Computed values

r2SCAN meta-GGA predicts that ZrNb3Fe4Sb4 in P-43m has a formation energy per atom of -0.28 eV atom⁻¹. r2SCAN meta-GGA predicts that BeCd4O5 in P21/c, monoclinic has a formation energy per atom of -1.57 eV atom⁻¹. In the lab, CaF2 (cubic, Fm-3m) shows a formation enthalpy of -1228 kJ/mol. r2SCAN meta-GGA predicts that PbCl2-type CaF2 has a formation energy per atom of -4.21 eV atom⁻¹. r2SCAN meta-GGA predicts that LaCoC in P21/c has a formation energy per atom of -0.20 eV atom⁻¹.